1. NaSrBi (P-62m), (10-10) surface, 21.6 Å thick: WC surface energy γ 0.7 J/m²
2. MgZr$_2$Au$_3$ (P4/mmm), (101) surface, 11.9 Å thick: EAM (force field) surface energy γ 1.1 J/m²
3. Ca$_2$CdBi$_2$ (Cmc2$_1$), (010) surface, 17.5 Å thick: r2SCAN+D3(BJ)-ATM+SOC (remark: doubtful: it includes the strain energy of another functional's geometry) surface energy γ 0.7 J/m²
4. Ag$_4$Zn$_5$ (I4/mmm), (100) surface, 4.1 Å thick: r2SCAN surface energy γ 1.1 J/m²